First-principles data

With GGA-PBEsol, we obtain for LiNbOsSn [F-43m] a formation energy of -0.32 eV/atom.

Calculations on Hf5Ru4Zn [No. 123] with MACE-MPA-0 (machine-learned potential) yield a formation energy of -0.68 eV/atom.

With GGA-PBEsol, we obtain for K2NaZnF6 [No. 225] a formation energy of -2.40 eV/atom.

Calculations on Pd3AgCu2 [P-3m1] with DFT-LDA (remark: doubtful: it includes the strain energy of another functional's geometry) yield a formation energy of -0.03 eV/atom.

With r²SCAN, we obtain for NiAuSn6 [No. 148] a formation energy of 0.02 eV/atom.

Calculations on MoIr5RhGa [No. 47] with PET-MAD-S 1.6 (machine-learned potential) yield a formation energy of -0.31 eV/atom.

With DFT-LDA, we obtain for an atomically thin sheet of TiV2Se6 [No. 12] (1L) (remark: doubtful: it includes the strain energy of another functional's geometry) a formation energy of -0.77 eV/atom.

Calculations on HfZrTi6Mn4 [No. 139] with HSE yield a formation energy of 0.34 eV/atom.

With PET-OMat-S (machine-learned potential), we obtain for SrAu5Ga [No. 119] a formation energy of -0.43 eV/atom.

With GGA-PBEsol, we obtain for monoclinic NiCo2Se4 a formation energy of -0.35 eV/atom.

With GGA-PBEsol, we obtain for Li4Ba2SrCaBi4 [C2/m] a formation energy of -0.87 eV/atom.

Calculations on Sc4Ni4GaSi3 [No. 10] with MS-B86bl (remark: doubtful: it includes the strain energy of another functional's geometry) yield a formation energy of -0.70 eV/atom.

With N12, we obtain for TlGeSbBr6 [No. 149] (remark: doubtful: it includes the strain energy of another functional's geometry) a formation energy of -0.66 eV/atom.

Calculations on MgAgInSe3 [No. 8] with r²SCAN yield a formation energy of -0.83 eV/atom.

With GGA-PBEsol, we obtain for spinel MnNi2O4 (remark: doubtful: two programs disagree under PBEsol) a formation energy of -1.05 eV/atom.

With PET-MAD-S 1.6 (machine-learned potential), we obtain for Fr2As3 [No. 69] a formation energy of -0.48 eV/atom.

With GGA-PBEsol, we obtain for Mo2CoIr2Si4 [No. 44] a formation energy of -0.39 eV/atom.

With HSE, we obtain for Zn2CuAg [No. 74] a formation energy of -0.03 eV/atom.

With HSE, we obtain for Ru2CoNi2Al3 [No. 160] (remark: doubtful: it includes the strain energy of another functional's geometry) a formation energy of -0.64 eV/atom.

With r²SCAN, we obtain for RbKMnF6 [F-43m] a formation energy of -3.01 eV/atom.

With HSE, we obtain for TaNbCr2Mo8 [No. 12] a formation energy of 0.18 eV/atom.

Calculations on Mo3Cr4 [No. 139] with PET-OMat-S (machine-learned potential) yield a formation energy of 0.09 eV/atom.

Calculations on CoPS [No. 31] with HSE (remark: doubtful: it includes the strain energy of another functional's geometry) yield a formation energy of -0.61 eV/atom.

Calculations on RbAg3Te2 [No. 12] with TM (remark: doubtful: it includes the strain energy of another functional's geometry) yield a formation energy of -0.38 eV/atom.

With r²SCAN, we obtain for Sc3NiC4 [No. 71] a formation energy of -0.61 eV/atom.

With HSE, we obtain for Nb6Mo6Pb2SiGe [R3] a formation energy of -0.12 eV/atom.

With r2SCAN+D3(BJ), we obtain for NbV7B8 [C2] (remark: doubtful: it includes the strain energy of another functional's geometry) a formation energy of -0.89 eV/atom.

With PBEsol+D3, we obtain for Ag2CdGeS4 [Pna21] (remark: doubtful: it includes the strain energy of another functional's geometry) a formation energy of -0.40 eV/atom.

With HSE, we obtain for Cu2HfS3 [No. 11] a formation energy of -1.05 eV/atom.

With GGA-PBEsol, we obtain for KAuCl2 [C2/m] a formation energy of -1.07 eV/atom.

With r²SCAN, we obtain for Ca2WO5 [C2] a formation energy of -2.94 eV/atom.

With r²SCAN, we obtain for CrMoPt2Pd2 [No. 25] (remark: doubtful: it includes the strain energy of another functional's geometry) a formation energy of -0.08 eV/atom.